Q: What does PBEsol+DMFT give for W substituting for Cr in CrFeIr2 (Pmm2) (1 in 8)?
A: The largest paramagnetic-state d-shell local moment at long times is 1.014 μ_B and the maximum instantaneous local moment of a d shell is 2.211 μ_B.